DFT results

Na2Fe2OSe2 in I4/mmm; CHGNet 0.3.0 (machine-learned potential); lowest optical phonon at the zone centre (negative if imaginary): 25.24 cm⁻¹
Pb2Sn2SSe3 in Pmm2, uniaxial [010] strain of -1.5%; PBEsol; lowest optical phonon at the zone centre (negative if imaginary): -78.06 cm⁻¹